We ran PBEsol on r2SCAN geometries on vacancy-assisted K migration in copper (Fm-3m, cubic) (substituting for Cu, as a complex with a vacant Cu site) (remark: the same calculation in r2SCAN missed its lab check on differences between solutes) and found that its Q with thermal equilibrium vacancies is 1.36 eV and its activation energy of diffusion at a fixed vacancy concentration is 0.11 eV.
We ran harmonic transition-state theory on RPBE//rev-vdW-DF2 on the reaction SiH3CH3* → CH3* + SiH3* on Ni-terminated δ-Ni2Si(100) (axes b < a < c) precovered with 5.7 Cl per nm² (surface cell area 1.05 nm²) (remark: the layer rearranges into a higher form than its reference, and a lower one may exist; the barrier may be too low, as DFT didn't follow the whole path) and found that its log10 of the forward rate coefficient in s⁻¹ at 200 °C is -3.8, its log10 of the forward rate coefficient in s⁻¹ at 300 °C is -1.1, its log10 of the forward rate coefficient in s⁻¹ at 400 °C is 0.9, its base-10 logarithm of the per-site reverse rate constant in s⁻¹ at 300 °C and unit coverages is 3.5 and its decadic logarithm of the reactive sticking coefficient at 300 °C in the absence of blocking by the layer is -13.4.
We ran RPBE//r2SCAN+rVV10 on the reaction Ga* + 3 F* + 2 HBr(g) → Ga vacancy + GaFBr2(g) + 2 HF(g) at a top Ga atom (originally bonded to 5 F) on GaF3(01-12) at its fivefold site (2.01 nm² surface cell) (remark: r2SCAN+rVV10 missed its lab check on which materials etch) and found that its ΔE_rxn per atom removed (overall reaction) is 1.23 eV.
When SiIOCH(CH3)2(ads) on Ti5Si3(0001) with Si/Ti termination is calculated with rev-vdW-DF2 (remark: the program warned about an electronic state), the r(Si–I) within the adsorbate is 2.65 angstrom.
When gaseous 4-CF3C6H4NH2 (name: 4-(trifluoromethyl)aniline) is calculated with binary-encounter-Bethe (BEB) theory on G0W0 levels//ωB97X-D3(BJ) (remark: this method missed its lab check), the peak total electron-impact ionisation cross-section is 20.4 Å².
We ran finite-field PBEsol on those unreacted Si-H bonds that were held in place (8 per cell) around the step Si-H* + SiMe3(NMe2) → Si-SiMe3* + HNMe2 on 4H-SiC(0001) with each surface Si atom singly terminated by hydrogen (cell area 1.0 nm²) (remark: not checked against measurements; the product may have lower forms; each bond is taken as a local mode) and found that its total IR intensity of their stretching modes after the reaction step (electric field normal to the surface) is 88 km/mol.
We ran HSE06 at r2SCAN's lattice on a pair made of Si at the In position and Zn at the Ga position in CuAu-I ordered In0.5Ga0.5As (P-4m2, tetragonal) (In and Ga in alternate (001) planes (the real alloy is mostly random), charge 0, C1 symmetry, local vibrational mode: the 2nd highest of 3) and found that its harmonic vibrational frequency (64-site supercell, single k-point) is 363 cm^-1.
We ran HSE06 on a pair made of the Al vacancy and H in an interstitial position in θ-alumina (charge 0, spin 1, on the Al site with 4 O at a mean 1.77 Å, about C1 symmetry, nucleus: Al with 6 O at 1.85 to 2.02 Å, 1.9 Å from the atom with the most spin, mean of 2 alike) (remark: the isotropic part lacks core polarization) and found that its isotropic hyperfine parameter a for ²⁷Al is -12.0 MHz and its axial part b of the aluminum-27 hyperfine interaction (A∥ = A_iso + 2b) is 0.59 MHz.
When an unsupported 0.38-nm-thick nanosheet with (111) faces, made of tantalum nitride (Fm-3m, cubic) (atomic layers: 3, termination: Ta on both faces) is calculated with PBEsol on rescaled r2SCAN geometries (remark: this method missed its lab check on elements' work functions), the Φ is 4.90 eV.
When an O atom (bonded to 4 Zn; 3.65 Å from the defect) at an O vacancy with one H 3.9 Å away (charge -1; as H on metal; the missing O was bonded to 1 In and 3 Zn; the metals nearest to the vacant site are In at 1.7 Å, Zn at 1.8 Å, In at 2.4 Å, In at 2.5 Å and Zn at 3.2 Å) in a-InZnO (In:Zn = 1:2) is calculated with r2SCAN (remark: such values missed their lab check; a learned potential made the glass; it may ionize in a larger cell; metals trap two of the electrons, and in HSE06 such forms are almost never as stable as charge +1; includes a lasting rearrangement of the glass), the ¹⁷O QCC (C_Q) is 1.43 MHz and the electric field gradient asymmetry parameter is 0.75.
We ran PBEsol on wurtzite AlN with As on 2.08% of the anion sites (stress-free, Al48N47As cell, uniform polarization reversal through the layered hexagonal structure) (remark: not checked against measurements) and found that its barrier height for polarization switching is 216.6 meV per formula unit, its ΔE between final and initial polarization states, E_final − E_initial, with dopants kept on their original sites is 0.0 meV per formula unit and its Psp (half the switching charge along c) is 131.9 μC/cm2.
We ran PBEsol ΔSCF on r2SCAN+rVV10 geometries on a surface O atom (bonded to Si, and to Al of the adsorbate; 0.3 Å below the adsorbate-free surface's top heavy atom) beside the adsorbed product of the step O-AlEt2* + O3 → O-AlEt(CH2CH2-OOOH)* (earlier: AlEt3 monomer binds at O-H and loses Et as C2H6) on α-cristobalite SiO2(101) with 4.9 single silanols per nm² (coverage 0.61 per nm²) (remark: its lab check passed, but had no case like this; the product may have lower forms) and found that its O 1s BE (vs. E_vac of the adsorbate-free surface, one-point calibration to experiment) is 536.73 eV and its O 1s core-level shift with respect to the substrate line is -1.21 eV.